We ran r2SCAN on α-HfSb2 and found that its net magnetic moment μ is 0.00 μ_B/atom.